We ran HSE on a Ga vacancy with added 3 H near the interface of amorphous Al2O3 on amorphous InGaZnO4 (in the amorphous InGaZnO4, 0.4 Å away from interface 1) (remark: one site in one model) and found that its total spin magnetic moment (q = +4) is 2 μB and its Hirshfeld spin on the main spin-bearing atom, O, q = +4 is 0.95 μB.
When a free-standing (01-11) film of 4 cation layers cut from hexagonal (P-3m1) La2O3 (Miller indices referred to a 3.9 × 3.9 × 6.1 Å cell, clean surface) is calculated with one-shot HSE06 on r2SCAN+rVV10 orbitals and geometries (remark: not checked against measurements), the surface energy per unit area (mean of both faces) is 0.67 J/m² and the energy relative to the bulk hexagonal (P-3m1) phase is 285.9 meV per cation.
We ran B3LYP-D4/C-PCM on the first transition state in the aqueous cleavage of the Si-As bond of Si(OH)3-AsH2 (a cluster model of arsenic-doped silicon) by OH⁻ (3 further explicit waters, etchant at 1 mol/L, associative path; at this point: Si-O forms and H transfer) and found that its Si–As distance to the leaving group is 2.377 Å, its absolute value of the imaginary frequency is 186 cm^-1, its incipient Si–O bond length is 2.365 Å and its angle between the incoming and leaving groups at the reaction center is 81 °.
We ran ωB97X-D3(BJ) on the gas-phase abstraction Ni(tmeda)Cl2 + H → Ni(CH3N(CH2)CH2CH2N(CH3)CH3)Cl2 + H2 (tmeda: tetramethylethylenediamine) and found that its newly formed H–H bond length in the second product is 0.76 Å and its H–H Mayer bond order (newly formed bond, second product) is 1.00.
When carbon replacing boron in cubic BN (charge-neutral, 1 unpaired spin) is calculated with HSE, the minimum principal value of the onsite force-constant tensor Φii of the carbon atom is 20.1 eV/Å², the middle eigenvalue of the on-site force-constant matrix of C is 47.7 eV/Å² and the on-site IFC of C (stiffest axis) is 47.7 eV/Å².
We ran HSE06 (partly with r2SCAN force constants) + T-matrix and Boltzmann transport on platinum replacing carbon in 3C-SiC [F-43m, cubic] (1e20 neutral defects per cm³ at 300 K, in the relaxation time approximation) (remark: the same calculation in r2SCAN missed its lab check; from a small supercell, whose images affect the defect strongly) and found that its phonon frequency at 50% thermal conductivity accumulation is 5.8 THz and its phonon MFP Λ at κ_cum/κL = 50% is 96 nm.
When Cu(P(CH3)3)Cp adsorbed on Al-terminated θ-CuAl2(001) is calculated with detailed balance with unit sticking on optB88-vdW//rev-vdW-DF2 (remark: the same calculation in rev-vdW-DF2 missed its lab check on binding energies), the log10 k_des (s⁻¹) at 200 °C is -2.0, the log10 k_des (s⁻¹) at 300 °C is 1.4 and the log10 k_des (s⁻¹) at 400 °C is 3.8.
We ran r2SCAN + Boltzmann transport with electron-phonon scattering on Li2PtSb [F-43m] (remark: this method missed its lab check) and found that its ρph(295 K) is 16.5 μΩ·cm and its electron mean free path at 295 K, ρλ/ρph is 7.05 nm.
When an isolated pair of neutral Mg and Kr atoms (lowest electronic state found, head-on collision, by centre-of-mass energy) is calculated with scalar-relativistic CCSD(T) (remark: not checked against measurements), the r_min(E = 1 eV) is 2.455 Å, the r_min(E = 3 eV) is 2.016 Å, the r_min(E = 10 eV) is 1.634 Å, the r_min(E = 30 eV) is 1.317 Å, the r_min(E = 100 eV) is 0.964 Å and the r_min(E = 300 eV) is 0.708 Å.
We ran ωB97X-D3(BJ) on gaseous i-C3F7⁺ (singlet, cation of: heptafluoroisopropyl radical) and found that its ZPE correction is 1.035 eV.
We ran r2SCAN on r2SCAN+rVV10 geometries on a C atom (bonded to 3 F and C; C-F 1.32 to 1.36 Å, C-C 1.55 Å) of intact adsorbed hexafluoroacetylacetone (enol) on β-Si3N4(0001) slab terminated by 6.0 NH2 and 6.0 NH per square nanometer of surface (coverage 0.67 × 10¹⁴ cm⁻²) (remark: at best metastable, as a reacted form is lower; less sure, as electrons probably drifted into a level that the hole pulls down) and found that its Bader charge of C with the core hole (hole charge included) is 0.90 e and its adsorbate's uptake of Bader electrons in response to core ionisation (overstates the charge transfer) is 0.17.
When an O atom (bonded to 2 In and 2 Zn; 3.64 Å from the defect) (the lower in coupling of 2 such) at an O vacancy holding one H (charge -1; as H on metal; the missing O was bonded to 1 In, 1 Ga and 1 Zn; nearest metals In at 1.7 Å, In at 2.0 Å, In at 2.3 Å, Zn at 2.3 Å and Zn at 3.7 Å) in amorphous In-Ga-Zn oxide (In:Ga:Zn = 5:1:6) is calculated with r²SCAN (remark: such values missed their lab check; a learned potential made the glass; the structure isn't a minimum in HSE06; metals trap two of the electrons, and in HSE06 such forms are almost never as stable as charge +1), the ¹⁷O quadrupole coupling C_Q (eQV_zz/h) is -3.32 MHz and the electric field gradient asymmetry parameter is 0.82.
When the reaction Ru(tmm)(CO)3 → C7H5O3Ru* + H* (by C-H scission; Ru(tmm)(CO)3 = tricarbonyl(trimethylenemethane)ruthenium) at a full inhibitor layer of pivalic acid (bound by tBuCOOH → C5H9O2* + ½ H2; 3.8 per nm²), less one molecule per cell, on bare ruthenium(0001) (1.57 nm² slab cell, gas phase at 10 Pa) is calculated with transition-state theory on rev-vdW-DF2//r2SCAN+rVV10 (remark: not checked against measurements; from a constrained structure, not a true saddle; the inhibitors move aside, over an unknown barrier; the top may be a constrained point on the way into the layer; with estimated vibrations), the Arrhenius parameter Ea for the rate constant from the adsorbed state at 250 °C is 0.64 eV, the log k (base 10, k in s⁻¹) for the surface reaction from the adsorbed state at 250 °C is 5.9, the log10 of the reverse rate constant in s⁻¹ at 250 °C is 4.3 and the log10 of the reactive sticking coefficient at 250 °C is -8.6.
We ran PBEsol on r2SCAN geometries on the O primary knock-on atom (PKA) in SiO2 (180-atom α-quartz-type supercell at 0 K, 14.3 eV transferred to a primary knock-on atom with 2 bonded Si neighbors, impulse tilted approx. 3° from [0001] and 68° from the direction toward one of them, O atom at forward distance 3.0 Å and perpendicular distance 1.2 Å, individual trajectory) (remark: not checked against measurements) and found that its max. PE over trajectory frames (perfect lattice taken as zero) is 10.89 eV.
We ran DD-RSH-CAM on palladium at an interstitial site in cubic diamond (C) (remark: a lower state may be missing; not converged with the cell's size; this method missed its lab check on levels) and found that its emission FWHM at 300 K for hole capture in charge state -1 is 0.34 eV.
When sulfur at an interstitial site in w-AlN (lowest-energy structure on the migration pathway) is calculated with r²SCAN (remark: depends on the cell's size; a rival form or path lies close; not checked against measurements), the lowest of the three principal elastic dipole components, charge -2, Fermi level pinned to the VBM (positive = lattice dilation) is 10.9 eV, the intermediate principal component of the defect elastic dipole in charge state -2, Fermi energy at the valence-band maximum, positive for a defect that expands the host is 38.0 eV and the elastic dipole tensor, max. principal value (q = -2, EF at VBM, > 0 for expansion) is 38.9 eV.
When Hf on Ge's site in Ge4Se3S [P-1] (an ordered alloy, on the 2i site with 1 S + 2 Se neighbours at a mean 2.53 Å, with the pure elements as reservoirs) is calculated with HSE (remark: a lower state may be missing; a hybrid suits this metal reservoir poorly; not checked against measurements), the formation energy for EF in the middle of the band gap is -1.07 eV, the favored charge state for the Fermi level at the gap center is 2 e, the ΔEf(q = +2) with the Fermi energy at the VBM is -2.54 eV, the ΔEf(q = +1) with the Fermi energy at the VBM is -1.76 eV and the ΔEf(q = 0) with the Fermi energy at the VBM is -0.74 eV.
When Os2B3 [P63/mmc, hexagonal] (r2SCAN-relaxed structure) is calculated with r2SCAN+SOC + Boltzmann transport with a constant relaxation time (remark: the same calculation in r2SCAN missed its lab check on Hall coefficients for a constant mean free path), the ordinary low-field Hall coefficient RH for B ∥ a at 295 K (negative for electrons) is 4.29 ×10⁻¹⁰ m³/C, the ordinary part of the weak-field Hall coefficient at 295 K for H//c (RH < 0 if electron-like) is -0.698 ×10⁻¹⁰ m³/C and the direction-averaged initial slope dρ_H/dB of the ordinary Hall resistivity at 295 K (negative if electron-like) is 2.62 ×10⁻¹⁰ m³/C.
We ran r2SCAN+rVV10 + transition-state theory with a kT/h prefactor on a Si dangling bond (backed by three N) near the interface of Si3N4 on the polar faces of GaN (1.0 Å into the amorphous Si3N4 from interface 2, the N face, (000-1), of GaN against Si3N4, total charge 0, reaction: Si-H + HF → Si-F + H2) (remark: one path at one site in one model; not checked against measurements) and found that its log10(k_forward [s⁻¹]), ZPE included, at 125 °C is -10.8, its log10(k_forward [s⁻¹]), ZPE included, at 400 °C is -0.9, its decadic logarithm of the ZPVE-corrected rate constant of the reverse reaction in s⁻¹ at 125 °C is -9.1 and its decadic logarithm of the ZPVE-corrected rate constant of the reverse reaction in s⁻¹ at 400 °C is 0.1.
When the reaction [C5H7O2]* + Hf(NMe2)4 → NMe2* + [C5H7O2]Hf(NMe2)3* (Hf(NMe2)4 = tetrakis(dimethylamido)hafnium) at a full inhibitor layer of acetylacetone (enol) (bound by Hacac → C5H7O2* + ½ H2; 3.4 per nm²) on clean TiN (100) facet (slab cell with a surface area of 1.78 nm²) is calculated with optB88-vdW//r2SCAN+rVV10 (remark: not checked against measurements; from a constrained structure, not a true saddle), the ETS relative to the separated reactants is 2.88 eV.
When Mo substituting for Si at the coincidence interface of tetragonal MoSi2(110) with Ta-terminated WC-type TaN(0001) (one antisite atom per 0.71 nm², matched at 4:9 surface cells, rotated by 0.1°, TaN strained by 2.8% and 2.5%) is calculated with r²SCAN (remark: not checked against measurements; an idealized interface, with no sites tried inside the TaN; the host has moments that may be an artifact; the conductor would break within itself first), the free-surface segregation energy from a substitutional site in bulk MoSi2 (negative if bound) (antisite atom on the TaN fracture surface) is -1.60 eV.
We ran r²SCAN on a-InGaZnO_x (In:Ga:Zn = 1:2:1) (remark: a learned potential made the glass) and found that its population of 4-fold In sites as a share of all In is 1 %, its population of 5-fold In sites as a share of all In is 45 %, its population of 6-fold In sites as a share of all In is 51 % and its population of 7-fold In sites as a share of all In is 2 %.
We ran transition-state theory on r2SCAN+rVV10 on the reaction Ge2H6 → GeH3* + GeH3* on bare Si(100), with buckled dimers (p(2×2)) (1.18 nm² cell, gas at 10 Pa) (remark: this method missed its lab check on sticking probabilities; a lower path may exist; with estimated vibrations) and found that its log₁₀ of the Arrhenius prefactor for the surface reaction starting from the adsorbed state, in s⁻¹, at 250 °C is 14.0 and its log k (base 10, k in s⁻¹) for the surface reaction from the adsorbed state at 250 °C is 6.6.
When C14 ScRu2 is calculated with RPBE + Boltzmann transport (remark: the same calculation in r2SCAN missed its lab check; the mean free path is too short for Boltzmann transport to be reliable), the ρph along the a axis at 373 K is 105 μΩ·cm, the electron-phonon resistivity at 373 K along [001] is 59.6 μΩ·cm and the directionally averaged electron-phonon resistivity at 373 K is 83.7 μΩ·cm.
We ran r2SCAN + Boltzmann transport with a constant relaxation time on LaNi5P3 [Cmcm, orthorhombic] (geometry optimized at the r²SCAN level, axis convention a < c < b) (remark: this method missed its lab check on Hall coefficients for a constant mean free path) and found that its ordinary low-field Hall coefficient RH for B ∥ a at 295 K (negative for electrons) is 3.69 ×10⁻¹⁰ m³/C, its weak-field ordinary Hall coefficient at 295 K with the magnetic field along the b axis is 0.000 ×10⁻¹⁰ m³/C, its ordinary part of the weak-field Hall coefficient at 295 K for H//c (RH < 0 if electron-like) is 3.01 ×10⁻¹⁰ m³/C and its direction-averaged initial slope dρ_H/dB of the ordinary Hall resistivity at 295 K (negative if electron-like) is 2.23 ×10⁻¹⁰ m³/C.
We ran r²SCAN on NiAl [Pm-3m, cubic] (under (110)[1-11] shear, all other stress components relaxed) and found that its minimum acoustic wave modulus ρv_min² (28.9% shear strain) is 11.3 GPa.
We ran optB88-vdW//rev-vdW-DF2 on the reaction SiH2Cl* → SiHCl* + H* on Si-terminated C49-TiSi2(021) (axes a < c < b) (remark: not checked against measurements) and found that its reaction energy E_rxn, non-interacting separate adsorbates is -0.11 eV.
We ran r2SCAN-D4//ωB97X-D3(BJ) on the gas-phase dissociative ionization e⁻ + TaMeCl → TaCl⁺ + CH3 + 2 e⁻ (remark: not checked against measurements; a ground state's spin is unsure) and found that its 0 K thermochemical limit for the reaction is 10.36 eV.
We ran optB88-vdW//rev-vdW-DF2 on the surface reaction MoBr2_ads → MoBr_ads + Br_ads on single-crystal Mo(111) (remark: the same calculation in rev-vdW-DF2 missed its lab check; the saddle is mainly another motion than the bond's breaking) and found that its transition-state energy relative to the adsorbed reactant is 0.23 eV.
We ran RPBE on a 5-atom Ir cluster on bare ZrN(100) (unreacted with the surface) (remark: the same calculation in r2SCAN+rVV10 missed its lab check; the program warned about an electronic state; the flat form isn't level) and found that its energy of the heaped or upright form less the flat-lying form is -1.30 eV.
When a Si dangling bond back-bonded to three O atoms near the interface of SiO2 on the polar (0001) and (000-1) faces of 4H-SiC (4.6 Å into the amorphous SiO2 from interface 1, the Si face, (0001), of 4H-SiC against SiO2, total charge 0, reaction: Si-H + H′2 → Si-H′ + HH′) is calculated with r²SCAN (remark: one path at one site in one model; the same calculation in HSE06 missed its lab check), the E_rel of the initial state (ref. charge-neutral passivated site alone and free H2) is 0.00 eV, the E(TS) w.r.t. isolated passivated site (q = 0) + gas-phase H2 is 2.80 eV and the final-state energy minus the summed energies of the separate neutral passivated site and gas-phase H2 molecule is 0.03 eV.
When rutile TiO2 with 2 La for Ti and 1 O vacancy in 8 formula units (lowest arrangement found, (110) film clamped to the lattice of SnO2, space group P1, the ideal rutile cell's axes a ≤ b, single domain at 0 K and fixed strain) is calculated with r2SCAN+rVV10 with PBEsol's Born charges and ε∞ (remark: this method missed its lab check; the rutile cell is probably only metastable; the rutile cell is partly reconstructed; functionals disagree on how polar it is; for one orientation of the dopants; undoped rutile TiO2 comes out much too soft), the mean static dielectric constant ε0 is 25.2, the out-of-plane ε(0) is 15.9, the εa(0) is 19.3, the b-axis static k value is 19.4 and the zero-frequency relative permittivity for E ∥ c is 36.8.